Y$_{6}$Si$_{2}$PTe$_{3}$ in #12, +1% biaxial strain parallel to (001) by r2SCAN meta-GGA => lattice parameter a 18.81 Å, b-axis lattice constant 4.243 Å, cell parameter along the c axis 8.526 Å, calculated density 5.077 g/cm3, average nearest-neighbour interatomic distance 2.937 Å, minimum distance from Si to its nearest neighbors 2.852 Å